CrMo3C2N2 (P-6m2) | GGA-PBEsol | theoretical band gap 0.00 eV
Co4NiPd3 (R-3m) | PBEsol+DMFT | theoretical band gap 0.00 eV